DFT results

Calculations on the etch step (*Ge)2SiF2 + HF(g) + H2O(g) → (*Ge)SiF3 + *GeH + H2O(g) (HF breaking the Si-Ge back bond, with H2O as the proton's relay; once the site has reacted with 1 HF) on Si<sub>0.5</sub>Ge<sub>0.5</sub>(100)-(2×1) with one H per dimer atom (Si site, starting bonds (Å): F 1.60, F 1.60, Ge 2.37, Ge 2.37, cell 1.22 nm²) with ωB97M-V//r2SCAN+rVV10 (remark: r2SCAN+rVV10 missed its lab check on barriers; a higher saddle may lie on the way; one random arrangement of the alloy; the saddle covers only a later part of the step) yield a forward activation barrier starting from the adsorbed reactant of 1.26 eV and a ΔE<sub>TS</sub> (relative to the separated reactants) of 0.45 eV.
Calculations on the reaction N-H* + SiMe3(NMe2) → N-SiMe3* + HNMe2 (SiMe3(NMe2) = (dimethylamino)trimethylsilane) on Si(100)-(2×1) surface with one NH<sub>2</sub> and one H per dimer and all NH<sub>2</sub> groups aligned on one side of the row (1.18 nm² of surface per supercell) with HSE06-D3(BJ)//r2SCAN+rVV10 (remark: r2SCAN+rVV10 missed its lab check on barriers) yield an E<sub>TS</sub> − E<sub>IS</sub>, with the adsorbed state as initial state (IS) of 1.31 eV and a saddle-point energy relative to the isolated reactants of 0.70 eV.